DFT results

Task: estimate the unimolecular rate theory on PBE0-D3(BJ) result for gaseous WOI2 (p = 10 Pa, p(N$_2$) = 100 Pa) (remark: the same calculation in ωB97M-V missed its lab check on main-group rates).
Answer: log10 of an upper bound on the total one-step unimolecular decomposition rate in s⁻¹ at 100 °C -30.9, log10 of an upper bound on the total one-step unimolecular decomposition rate in s⁻¹ at 200 °C -21.8, log10 of an upper bound on the total one-step unimolecular decomposition rate in s⁻¹ at 300 °C -16.0 and log10 of an upper bound on the total one-step unimolecular decomposition rate in s⁻¹ at 400 °C -11.9

Task: estimate the unimolecular rate theory on PBE0-D3(BJ) result for gaseous Al(CH3)BrCl (p = 10 Pa, p(N$_2$) = 100 Pa) (remark: the same calculation in ωB97M-V missed its lab check on main-group rates).
Answer: log10 of an upper bound on the total one-step unimolecular decomposition rate in s⁻¹ at 100 °C -28.8, log10 of an upper bound on the total one-step unimolecular decomposition rate in s⁻¹ at 200 °C -19.1, log10 of an upper bound on the total one-step unimolecular decomposition rate in s⁻¹ at 300 °C -12.9, log10 of an upper bound on the total one-step unimolecular decomposition rate in s⁻¹ at 400 °C -8.7 and temperature where the upper bound to the summed rate of one-step unimolecular decomposition pathways equals 0.01 s⁻¹ 690 °C

Q: What does unimolecular rate theory on PBE0-D3(BJ) give for gaseous Pt(CH3)3Cp (p = 10 Pa, p(N$_2$) = 100 Pa) (remark: the same calculation in ωB97M-V missed its lab check on main-group rates; faster routes may be missing)?
A: The log10 of an upper bound on the total one-step unimolecular decomposition rate in s⁻¹ at 100 °C is -11.1, the log10 of an upper bound on the total one-step unimolecular decomposition rate in s⁻¹ at 200 °C is -4.8, the log10 of an upper bound on the total one-step unimolecular decomposition rate in s⁻¹ at 300 °C is -0.8, the log10 of an upper bound on the total one-step unimolecular decomposition rate in s⁻¹ at 400 °C is 2.1 and the temperature where the upper bound to the summed rate of one-step unimolecular decomposition pathways equals 0.01 s⁻¹ is 265 °C.

Q: What does unimolecular rate theory on ωB97M(2)//PBE0-D3(BJ) give for gaseous CH2CHCHCHCCH (p = 10 Pa, p(N$_2$) = 100 Pa) (remark: the same calculation in ωB97M-V missed its lab check on main-group rates; faster routes may be missing)?
A: The log10 of an upper bound on the total one-step unimolecular decomposition rate in s⁻¹ at 100 °C is -39.6, the log10 of an upper bound on the total one-step unimolecular decomposition rate in s⁻¹ at 200 °C is -27.6, the log10 of an upper bound on the total one-step unimolecular decomposition rate in s⁻¹ at 300 °C is -19.8 and the log10 of an upper bound on the total one-step unimolecular decomposition rate in s⁻¹ at 400 °C is -14.3.

Task: estimate the unimolecular rate theory on ωB97M(2)//PBE0-D3(BJ) result for gaseous CH3CCN(CH3)CH3 (p = 10 Pa, p(N$_2$) = 100 Pa) (remark: the same calculation in ωB97M-V missed its lab check on main-group rates; faster routes may be missing).
Answer: log10 of an upper bound on the total one-step unimolecular decomposition rate in s⁻¹ at 100 °C -20.5, log10 of an upper bound on the total one-step unimolecular decomposition rate in s⁻¹ at 200 °C -12.1, log10 of an upper bound on the total one-step unimolecular decomposition rate in s⁻¹ at 300 °C -6.7, log10 of an upper bound on the total one-step unimolecular decomposition rate in s⁻¹ at 400 °C -2.9 and temperature where the upper bound to the summed rate of one-step unimolecular decomposition pathways equals 0.01 s⁻¹ 430 °C

Q: What does unimolecular rate theory on CCSD(T)//PBE0-D3(BJ) give for gaseous OCHCHCO (p = 10 Pa, p(N$_2$) = 100 Pa) (remark: the same calculation in ωB97M-V missed its lab check on main-group rates; faster routes may be missing; the fastest channel needs a change of spin, so may be far slower; a species has a lower, rearranged form)?
A: The log10 of an upper bound on the total one-step unimolecular decomposition rate in s⁻¹ at 100 °C is -25.7, the log10 of an upper bound on the total one-step unimolecular decomposition rate in s⁻¹ at 200 °C is -17.0, the log10 of an upper bound on the total one-step unimolecular decomposition rate in s⁻¹ at 300 °C is -11.5, the log10 of an upper bound on the total one-step unimolecular decomposition rate in s⁻¹ at 400 °C is -7.6 and the temperature where the upper bound to the summed rate of one-step unimolecular decomposition pathways equals 0.01 s⁻¹ is 645 °C.

Task: estimate the unimolecular rate theory on ωB97M(2)//PBE0-D3(BJ) result for gaseous Al(CH2CHCH2)(C2H5)2 (p = 10 Pa, p(N$_2$) = 100 Pa) (remark: the same calculation in ωB97M-V missed its lab check on main-group rates).
Answer: log10 of an upper bound on the total one-step unimolecular decomposition rate in s⁻¹ at 100 °C -6.7, log10 of an upper bound on the total one-step unimolecular decomposition rate in s⁻¹ at 200 °C -2.5, log10 of an upper bound on the total one-step unimolecular decomposition rate in s⁻¹ at 300 °C 0.2, log10 of an upper bound on the total one-step unimolecular decomposition rate in s⁻¹ at 400 °C 2.1 and temperature where the upper bound to the summed rate of one-step unimolecular decomposition pathways equals 0.01 s⁻¹ 215 °C

Task: estimate the unimolecular rate theory on ωB97M(2)//PBE0-D3(BJ) result for gaseous RhCl(PF3)2 (p = 10 Pa, p(N$_2$) = 100 Pa) (remark: the same calculation in ωB97M-V missed its lab check on main-group rates; faster routes may be missing).
Answer: log10 of an upper bound on the total one-step unimolecular decomposition rate in s⁻¹ at 100 °C -11.2, log10 of an upper bound on the total one-step unimolecular decomposition rate in s⁻¹ at 200 °C -4.7, log10 of an upper bound on the total one-step unimolecular decomposition rate in s⁻¹ at 300 °C -0.5, log10 of an upper bound on the total one-step unimolecular decomposition rate in s⁻¹ at 400 °C 2.4 and temperature where the upper bound to the summed rate of one-step unimolecular decomposition pathways equals 0.01 s⁻¹ 260 °C

Q: What does unimolecular rate theory on CCSD(T)//PBE0-D3(BJ) give for gaseous Al(hfac)(CH3)2 (10 Pa in 100 Pa of N2, hfac: hexafluoroacetylacetonate) (remark: the same calculation in ωB97M-V missed its lab check on main-group rates; faster routes may be missing)?
A: The log10 of an upper bound on the total one-step unimolecular decomposition rate in s⁻¹ at 100 °C is -16.7, the log10 of an upper bound on the total one-step unimolecular decomposition rate in s⁻¹ at 200 °C is -9.3, the log10 of an upper bound on the total one-step unimolecular decomposition rate in s⁻¹ at 300 °C is -4.5, the log10 of an upper bound on the total one-step unimolecular decomposition rate in s⁻¹ at 400 °C is -1.2 and the temperature where the upper bound to the summed rate of one-step unimolecular decomposition pathways equals 0.01 s⁻¹ is 370 °C.

Q: What does unimolecular rate theory on PBE0-D3(BJ) give for gaseous MoOF4 (p = 10 Pa, p(N$_2$) = 100 Pa) (remark: the same calculation in ωB97M-V missed its lab check on main-group rates)?
A: The log10 of an upper bound on the total one-step unimolecular decomposition rate in s⁻¹ at 100 °C is -39.7, the log10 of an upper bound on the total one-step unimolecular decomposition rate in s⁻¹ at 200 °C is -27.4, the log10 of an upper bound on the total one-step unimolecular decomposition rate in s⁻¹ at 300 °C is -19.6 and the log10 of an upper bound on the total one-step unimolecular decomposition rate in s⁻¹ at 400 °C is -14.3.

Q: What does unimolecular rate theory on ωB97M-V//PBE0-D3(BJ) give for gaseous MoBr4 (p = 10 Pa, p(N$_2$) = 100 Pa) (remark: this method missed its lab check on main-group rates)?
A: The log10 of an upper bound on the total one-step unimolecular decomposition rate in s⁻¹ at 100 °C is -19.0, the log10 of an upper bound on the total one-step unimolecular decomposition rate in s⁻¹ at 200 °C is -12.1, the log10 of an upper bound on the total one-step unimolecular decomposition rate in s⁻¹ at 300 °C is -7.7, the log10 of an upper bound on the total one-step unimolecular decomposition rate in s⁻¹ at 400 °C is -4.7 and the temperature where the upper bound to the summed rate of one-step unimolecular decomposition pathways equals 0.01 s⁻¹ is 535 °C.

Q: What does unimolecular rate theory on ωB97M-V//PBE0-D3(BJ) give for gaseous TaF3 (p = 10 Pa, p(N$_2$) = 100 Pa) (remark: this method missed its lab check on main-group rates; the fastest channel needs a change of spin, so may be far slower; a ground state's spin is unsure)?
A: The log10 of an upper bound on the total one-step unimolecular decomposition rate in s⁻¹ at 100 °C is -73.7, the log10 of an upper bound on the total one-step unimolecular decomposition rate in s⁻¹ at 200 °C is -55.3, the log10 of an upper bound on the total one-step unimolecular decomposition rate in s⁻¹ at 300 °C is -43.4 and the log10 of an upper bound on the total one-step unimolecular decomposition rate in s⁻¹ at 400 °C is -35.0.

Task: estimate the unimolecular rate theory on CCSD(T)//PBE0-D3(BJ) result for gaseous cyclo[C(C(CH2)(CH3))CHCHC(CH3)CHCH] (10 Pa in 100 Pa of N2) (remark: the same calculation in ωB97M-V missed its lab check on main-group rates; faster routes may be missing; the program warned about an electronic state).
Answer: log10 of an upper bound on the total one-step unimolecular decomposition rate in s⁻¹ at 100 °C -35.8, log10 of an upper bound on the total one-step unimolecular decomposition rate in s⁻¹ at 200 °C -24.7, log10 of an upper bound on the total one-step unimolecular decomposition rate in s⁻¹ at 300 °C -17.4, log10 of an upper bound on the total one-step unimolecular decomposition rate in s⁻¹ at 400 °C -12.3 and temperature where the upper bound to the summed rate of one-step unimolecular decomposition pathways equals 0.01 s⁻¹ 760 °C

Q: What does unimolecular rate theory on CCSD(T)//PBE0-D3(BJ) give for gaseous Ir(C2H4)2Cp (p = 10 Pa, p(N$_2$) = 100 Pa) (remark: the same calculation in ωB97M-V missed its lab check on main-group rates)?
A: The log10 of an upper bound on the total one-step unimolecular decomposition rate in s⁻¹ at 100 °C is -10.0, the log10 of an upper bound on the total one-step unimolecular decomposition rate in s⁻¹ at 200 °C is -4.0, the log10 of an upper bound on the total one-step unimolecular decomposition rate in s⁻¹ at 300 °C is -0.1, the log10 of an upper bound on the total one-step unimolecular decomposition rate in s⁻¹ at 400 °C is 2.7 and the temperature where the upper bound to the summed rate of one-step unimolecular decomposition pathways equals 0.01 s⁻¹ is 245 °C.

Q: What does unimolecular rate theory on ωB97M(2)//PBE0-D3(BJ) give for gaseous HF (p = 10 Pa, p(N$_2$) = 100 Pa) (remark: the same calculation in ωB97M-V missed its lab check on main-group rates)?
A: The log10 of an upper bound on the total one-step unimolecular decomposition rate in s⁻¹ at 100 °C is -70.9, the log10 of an upper bound on the total one-step unimolecular decomposition rate in s⁻¹ at 200 °C is -54.4, the log10 of an upper bound on the total one-step unimolecular decomposition rate in s⁻¹ at 300 °C is -43.7 and the log10 of an upper bound on the total one-step unimolecular decomposition rate in s⁻¹ at 400 °C is -36.2.

Q: What does unimolecular rate theory on ωB97M(2)//PBE0-D3(BJ) give for gaseous CHCCHCHCHO (p = 10 Pa, p(N$_2$) = 100 Pa) (remark: the same calculation in ωB97M-V missed its lab check on main-group rates; faster routes may be missing)?
A: The log10 of an upper bound on the total one-step unimolecular decomposition rate in s⁻¹ at 100 °C is -31.7, the log10 of an upper bound on the total one-step unimolecular decomposition rate in s⁻¹ at 200 °C is -21.4, the log10 of an upper bound on the total one-step unimolecular decomposition rate in s⁻¹ at 300 °C is -14.6, the log10 of an upper bound on the total one-step unimolecular decomposition rate in s⁻¹ at 400 °C is -9.9 and the temperature where the upper bound to the summed rate of one-step unimolecular decomposition pathways equals 0.01 s⁻¹ is 675 °C.